Task: estimate the DFT (LDA) result for Sb2O3 [Fd-3m] (+0.5% biaxial strain in the (001) plane) (remark: doubtful).
Answer: hole mass (harmonic mean over directions) 1.818 m_e

Task: estimate the DFT-r2SCAN result for Y3NbO7 [Cmmm] (at 10 GPa).
Answer: hole mass (harmonic mean over directions) 1.498 m_e

Q: What does PBE+D3(BJ) give for Bi2Te3 [R-3m] (-2.25% (0001) biaxial strain)?
A: The hole mass (harmonic mean over directions) is 0.060 m_e, the energy relative to the unstrained cell is 7.472 meV/atom and the mean in-plane stress, positive in tension is -1.563 GPa.
In the lab, unstrained Bi2Te3 (R-3m) shows a hole mass of 0.2 m_e (300 K).

Task: estimate the DFT-PBE result for MgZnSn2O6 [R3] (+0.75% (0001) biaxial strain).
Answer: hole mass (harmonic mean over directions) 2.099 m_e

Task: estimate the DFT-PBEsol result for InScO3 [P3m1] (remark: doubtful).
Answer: hole mass (harmonic mean over directions) 1.274 m_e

Task: estimate the DFT-PBEsol result for Ag2SeBr6 [Fm-3m].
Answer: hole mass (harmonic mean over directions) 0.902 m_e

Task: estimate the mBJ result for CdZnS2 [P3m1] (+2.4% (10-10) biaxial strain).
Answer: hole mass (harmonic mean over directions) 0.839 m_e

Q: What does DFT-r2SCAN give for GeSi3O8 [C2] (-1% (001) biaxial strain)?
A: The hole mass (harmonic mean over directions) is 2.429 m_e.

Q: What does DFT-PBEsol give for YInN2 [I4_1/amd]?
A: The hole mass (harmonic mean over directions) is 0.625 m_e.

Task: estimate the DFT (LDA) result for ScAlO3 [R3c].
Answer: hole mass (harmonic mean over directions) 1.089 m_e

Task: estimate the DFT-PBEsol result for YSc2GaN4 [I4/mmm].
Answer: hole mass (harmonic mean over directions) 0.403 m_e

Q: What does r2SCAN+D3(BJ) give for TiSO5 [Pnma] (+1.5% [100]/[001] shear strain) (remark: doubtful)?
A: The hole mass (harmonic mean over directions) is 1.618 m_e.

Task: estimate the DFT-r2SCAN result for MgLa2SiO6 [P4/mmm] (remark: doubtful).
Answer: hole mass (harmonic mean over directions) 1.431 m_e

Task: estimate the DFT (LDA) result for InSc2AlO6 [R3] (+1.5% (0001) biaxial strain).
Answer: hole mass (harmonic mean over directions) 1.272 m_e, energy relative to the unstrained cell 6.008 meV/atom and mean in-plane stress, positive in tension 5.948 GPa

Q: What does DFT-r2SCAN give for BeSc2P2S [P-6m2] (at 3 GPa)?
A: The hole mass (harmonic mean over directions) is 0.403 m_e.

Task: estimate the SCAN result for Hf2SnGeO8 [Cmmm] (-0.5% (001) biaxial strain).
Answer: hole mass (harmonic mean over directions) 1.730 m_e